{"formula": "orthorhombic BiMnO3", "case": "(1 0 0)-oriented surface, 5.6 Å film", "xc": "DFT-r2SCAN", "mean nearest-neighbor separation [Å]": 1.974, "film thickness measured between the outermost atomic centers [Å]": 4.556, "minimum interatomic distance [Å]": 1.828}
{"formula": "CaCu2Si", "sg": "R-3m", "case": "(10-10) surface, 5.9 Å film", "xc": "DFT-r2SCAN", "mean nearest-neighbor separation [Å]": 2.457, "film thickness measured between the outermost atomic centers [Å]": 4.838, "minimum interatomic distance [Å]": 2.273}
{"formula": "SnBr2", "sg": "P-3m1", "case": "sheet, 4 layers", "xc": "r2SCAN+rVV10", "mean nearest-neighbor separation [Å]": 2.997, "geometric thickness (center to center of the outermost atoms) [Å]": 22.48, "average interlayer spacing [Å]": 6.370}
{"formula": "As1 Ga3 N1 P1", "sg": "Imm2, no. 44", "case": "(0 1 0)-oriented surface, 7.4 Å film", "xc": "DFT-HSE06", "mean nearest-neighbor separation [Å]": 2.145, "film thickness measured between the outermost atomic centers [Å]": 6.237, "minimum interatomic distance [Å]": 1.914}